Calculated properties

With HSE06 on r2SCAN geometries, we obtain for an O atom (bonded to 4 In; to 3 In without the defect; 3.93 Å from the defect) at an O vacancy (charge +2; the missing O was bonded to 2 In and 2 Zn; nearest metals Zn at 2.1 Å, In at 2.2 Å, In at 2.3 Å, Zn at 2.5 Å and Ga at 2.7 Å) in a-InGaZnO4 obtained at a quenching rate of 3 K ps⁻¹ (remark: such values missed their lab check; a learned potential made the glass; includes a lasting rearrangement of the glass) a quadrupole coupling C_Q of ¹⁷O of 2.97 MHz. With r2SCAN+rVV10, we obtain for the reaction H2(g) + Cl* → H* + HCl(g) (exchange with a surface group; the molecule's H atom bonds to the surface group's Cl atom, and the rest of the molecule stays on the surface) at a surface Ga atom on otherwise clean GaP(001)-2×4, mixed-dimer model (adsorbate on an adjacent P: H, cell area: 2.36 nm²) a zero-point correction to the activation barrier (from the adsorbed state) of 0.05 eV, a zero-point correction to the transition-state energy (relative to the separated reactants) of 0.09 eV, a zero-point correction to the adsorption energy before reaction of 0.04 eV and a zero-point correction to the reaction energy (from the separated reactants to the separated products) of 0.07 eV. With RPBE//rev-vdW-DF2, we obtain for the reaction AlH(Me-amd)* → Al(Me-amd)* + H* on Cu(111) (Me-amd: N,N'-dimethylacetamidinate) (remark: this method puts whole depositions too far uphill) a reaction energy (each species adsorbed separately) of -0.20 eV. With HSE06-D3(BJ)//r2SCAN+rVV10 with a CCSD(T) cluster correction, we obtain for the etch step F(g) → F (on its neighbour Si), with the surface's C-Si parted (the first reaction of F• near the C-Si back bond of (*Si)3CF) on 4H-SiC(000-1), with one F on each top C atom (0.98 nm² cell) (remark: this method missed its lab check on barriers; another bond may react more easily; on the hexagonally stacked one of this polytype's two terraces; semilocal DFT tends to lower or remove radicals' barriers) an activation barrier (from the adsorbed state) of 0.22 eV and a transition-state energy (relative to the separated reactants) of 0.21 eV.